Computed values

According to RPBE//rev-vdW-DF2, the reaction Ni(EtCp)2(g) + 5/2 (CH3)3CNH2(g) → Ni(s) + 43/4 C2H4(g) + 5/2 HCN(g) (remark: this method missed its lab check, putting depositions too far uphill) has a reaction energy (electronic) of 8.76 eV, a thermodynamic driving force as ΔG of reaction at 200 °C, each gas at 1 bar of 0.18 eV, a thermodynamic driving force as ΔG of reaction at 300 °C, each gas at 1 bar of -1.40 eV and a thermodynamic driving force as ΔG of reaction at 400 °C, each gas at 1 bar of -2.95 eV.